Simulation summary

At the r2SCAN+rVV10 level, the Hf-Cr-Zn-Cd compound Hf$_4$Cr$_2$ZnCd (Pmmm, No. 47) (superlattice, 1/1 stacking) shows a heat of formation of 0.04 eV/atom.